DFT results

Compound & Space group & Method & Energy of formation [eV/atom] \\
\hline
TaTi$_{3}$Si$_{2}$Ge$_{2}$ & Pm, no. 6 & PBEsol & -0.64 \\